DFT results

dissociative ionization of gaseous MoH(CO)2 by electron impact to give MoH(CO) + CO⁺ + 2 e⁻ by r²SCAN-D4//ωB97X-D3(BJ) (remark: not checked against measurements) -> thermochemical threshold energy at 0 K 15.93 eV
the gas-phase ion-pair formation e⁻ + SiCl(NHMe) → Si(NHMe)⁺ + Cl⁻ + e⁻ by B2GP-PLYP-D3(BJ)//ωB97X-D3(BJ) (remark: not checked against measurements) -> thermochemical threshold energy at 0 K 7.53 eV
electron-induced dipolar dissociation of gaseous BH(NH2) into H⁻ and B(NH2)⁺ by CCSD(T)//ωB97X-D3(BJ) (remark: not checked against measurements) -> thermochemical threshold energy at 0 K 11.24 eV
gas-phase dissociative ionization e⁻ + AlMe(Me-amd) → AlMe + Me-amd⁺ (rearranged) + 2 e⁻, Me-amd: N,N'-dimethylacetamidinato by r²SCAN-D4//ωB97X-D3(BJ) (remark: not checked against measurements) -> thermochemical threshold energy at 0 K 11.79 eV
the gas-phase dissociative electron attachment e⁻ + TaCl4(OAc) → TaCl4⁻ + OAc by r²SCAN-D4//ωB97X-D3(BJ) (remark: not checked against measurements; a ground state's spin is unsure) -> thermochemical threshold energy at 0 K 2.43 eV
the gas-phase dissociative electron attachment e⁻ + Fe(CO)3(NCMe) → Fe(CO)2(NCMe)⁻ + CO, NCMe: acetonitrile by ωB97M-V//ωB97X-D3(BJ) (remark: not checked against measurements; the double hybrid and the other functionals disagree; spin-contaminated) -> thermochemical threshold energy at 0 K 0.62 eV
dissociative (e,2e) ionization of gas-phase Bi(SiH3) to Bi⁺ and neutral SiH3 by ωB97M-V//ωB97X-D3(BJ) (remark: not checked against measurements; an atom's spin-orbit lowering may be too small) -> thermochemical threshold energy at 0 K 9.29 eV
dissociative electron capture by gaseous IrBr(CO)3 to form the IrBr(CO)2⁻ anion and neutral CO by PBE0-D3(BJ)//ωB97X-D3(BJ) (remark: not checked against measurements) -> thermochemical threshold energy at 0 K -0.52 eV
the gas-phase dissociative electron attachment e⁻ + Ga(acac)2 → Ga(acac)⁻ + acac, acac: acetylacetonato by ωB97M-V//ωB97X-D3(BJ) (remark: not checked against measurements) -> thermochemical threshold energy at 0 K 1.62 eV
the gas-phase dissociative ionization e⁻ + PtHMe3 → PtMe3 + H⁺ + 2 e⁻ by CCSD(T)//ωB97X-D3(BJ) (remark: not checked against measurements) -> thermochemical threshold energy at 0 K 16.00 eV
gas-phase dissociative ionization e⁻ + Rh(C5Me5)(CO)2 → Rh(C5Me5)(CO) + CO⁺ + 2 e⁻ by B2GP-PLYP-D3(BJ)//ωB97X-D3(BJ) (remark: not checked against measurements; a ground state's spin is unsure) -> thermochemical threshold energy at 0 K 16.51 eV
gas-phase dissociative electron attachment e⁻ + SiMe2(tBu) → SiMe2⁻ + tBu by ωB97M-V//ωB97X-D3(BJ) (remark: not checked against measurements) -> thermochemical threshold energy at 0 K 1.83 eV
reaction TeHF(g) + e⁻ → TeH(g) + F⁻(g) by ωB97M-V//ωB97X-D3(BJ) (remark: not checked against measurements) -> thermochemical threshold energy at 0 K 0.02 eV
reaction SbH2Cl(g) + e⁻ → SbH2(g) + Cl⁻(g) by r²SCAN-D4//ωB97X-D3(BJ) (remark: not checked against measurements) -> thermochemical threshold energy at 0 K -0.37 eV
the gas-phase dissociative ionization e⁻ + SnMe3(vinyl) → SnMe3⁺ + C2H3 + 2 e⁻ by r²SCAN-D4//ωB97X-D3(BJ) (remark: not checked against measurements) -> thermochemical threshold energy at 0 K 9.41 eV
gas-phase dissociative ionization e⁻ + SnMe(CF3) → SnMe⁺ + CF3 + 2 e⁻ by ωB97M-V//ωB97X-D3(BJ) (remark: not checked against measurements) -> thermochemical threshold energy at 0 K 9.25 eV
gas-phase dissociative ionization e⁻ + SiEtCl2 → SiEtCl⁺ + Cl + 2 e⁻ by r²SCAN-D4//ωB97X-D3(BJ) (remark: not checked against measurements) -> thermochemical threshold energy at 0 K 11.79 eV
gas-phase dissociative electron attachment e⁻ + AlMe2(NCO) → AlMe2⁻ + NCO by r²SCAN-D4//ωB97X-D3(BJ) (remark: not checked against measurements) -> thermochemical threshold energy at 0 K 4.56 eV
formation of the loosely bound complex NBr⁻ and a free Br atom by DEA to NBr2 in the gas phase by PBE0-D3(BJ)//ωB97X-D3(BJ) (remark: not checked against measurements) -> thermochemical threshold energy at 0 K 0.53 eV
the gas-phase ion-pair formation e⁻ + Ir(MeCp)(chd) → Ir(MeCp)⁻ + chd⁺ + e⁻, chd: 1,3-cyclohexadiene by r²SCAN-D4//ωB97X-D3(BJ) (remark: not checked against measurements) -> thermochemical threshold energy at 0 K 11.39 eV
gas-phase dissociative electron attachment e⁻ + BH3(OMe2) → BH2(OMe2) + H⁻ by B2GP-PLYP-D3(BJ)//ωB97X-D3(BJ) (remark: not checked against measurements) -> thermochemical threshold energy at 0 K 3.77 eV
MnCl2⁺ + O + 2e⁻ channel in electron ionization of gaseous MnOCl2 by PBE0-D3(BJ)//ωB97X-D3(BJ) (remark: not checked against measurements) -> thermochemical threshold energy at 0 K 12.88 eV
gas-phase dissociative electron attachment e⁻ + Hnacnac → nacnac⁻ + H, parent molecule: N,N'-dimethyl-2,4-pentanediimine (enamine), nacnac: the neutral radical of the N,N'-dimethyl-2,4-pentanediiminato ligand by PBE0-D3(BJ)//ωB97X-D3(BJ) (remark: not checked against measurements) -> thermochemical threshold energy at 0 K 2.16 eV
gas-phase dissociative electron attachment e⁻ + SbH2(tBu) → SbH(tBu)⁻ + H by B2GP-PLYP-D3(BJ)//ωB97X-D3(BJ) (remark: not checked against measurements) -> thermochemical threshold energy at 0 K 1.57 eV
the gas-phase ion-pair formation e⁻ + PMe2(NEt2) → PMe2⁻ + NEt2⁺ (rearranged) + e⁻ by r²SCAN-D4//ωB97X-D3(BJ) (remark: not checked against measurements) -> thermochemical threshold energy at 0 K 7.37 eV
gas-phase dissociative ionization e⁻ + SiBr(NMe2) → SiBr⁺ + NMe2 + 2 e⁻ by r²SCAN-D4//ωB97X-D3(BJ) (remark: not checked against measurements) -> thermochemical threshold energy at 0 K 11.18 eV
gas-phase dissociative ionization e⁻ + Bi(OMe) → Bi⁺ + OCH3 + 2 e⁻ by B2GP-PLYP-D3(BJ)//ωB97X-D3(BJ) (remark: not checked against measurements; an atom's spin-orbit lowering may be too small) -> thermochemical threshold energy at 0 K 9.47 eV
the gas-phase dissociative ionization e⁻ + ZrCl3I → ZrCl3 + I⁺ + 2 e⁻ by PBE0-D3(BJ)//ωB97X-D3(BJ) (remark: not checked against measurements; includes a large, rough spin-orbit shift) -> thermochemical threshold energy at 0 K 13.77 eV
dissociative electron capture by gaseous SiO(OH) to form the SiO⁻ anion and neutral OH by PBE0-D3(BJ)//ωB97X-D3(BJ) (remark: not checked against measurements) -> thermochemical threshold energy at 0 K 2.45 eV
dissociative ionization of gaseous SnHI2 into SnHI + I⁺ + 2 e⁻ by electron impact by ωB97M-V//ωB97X-D3(BJ) (remark: not checked against measurements) -> thermochemical threshold energy at 0 K 11.62 eV
gas-phase dissociative electron attachment e⁻ + Zn(NEt2)2 → Zn(NEt2)⁻ + NEt2 by B2GP-PLYP-D3(BJ)//ωB97X-D3(BJ) (remark: not checked against measurements) -> thermochemical threshold energy at 0 K 1.89 eV
electron-induced dipolar dissociation of gaseous BHCl2 into Cl⁻ and BHCl⁺ by CCSD(T)//ωB97X-D3(BJ) (remark: not checked against measurements) -> thermochemical threshold energy at 0 K 9.19 eV